Calculated properties

DLPNO-CCSD(T)/CBS//B3LYP-D4 plus ωB97M-V/SMD solvation predicts that the aqueous-phase attack of the HF2⁻ ion that cleaves the Si–N bond of SiF3-NH2 (a cluster representing silicon nitride) (extra explicit waters: 3, etchant: 1 M, mechanism: associative) (remark: this method missed its lab check; the change with temperature is unreliable; another path, with a much lower barrier, may be taken instead; ωB97M-V's Si-N barriers are far below those from measured etch rates) has a log10 of the Eyring rate per bond in s⁻¹ (80 °C, 1 mol/L of etchant) of 6.5. DFT (r2SCAN) gives interstitial Li in monoclinic HfO2 [P21/c] (net spin 1 μB at charge 0 and 0 μB at charge -1) (remark: one charge is never the lowest (negative U); one charge would lose its carrier to a band; from an extrapolated curve; such values missed their lab check) a relaxation energy (charge -1, from the geometry of charge 0) of 0.54 eV and a Huang Rhys factor (charge -1, from the geometry of charge 0) of 14.